Compound & Symmetry & Method & Formation energy [eV/atom] \\
\hline
ordered Ga0.25Al0.75P & Cm & r2SCAN+rVV10 & -0.7 \\